Calculations on La₆ZnBi₂(101̄0) surface (space group P6̄2m, hexagonal) (7.5 Å film) with r2SCAN yield a density of states within about 0.2 eV of the Fermi level of 1.679 states/eV per atom. With GW (G0W0@r2SCAN), we obtain for the (11-20) surface of SrAl2As2 (space group P63/mmc) (4.0 Å film) a computed band gap of 2.10 eV.